DFT results

With r²SCAN-L, we obtain for C₂HfMo₂N (P3m1, trigonal) a density of electronic states g(E) within roughly 0.2 eV on either side of the Fermi level of 0.340 states/eV per atom.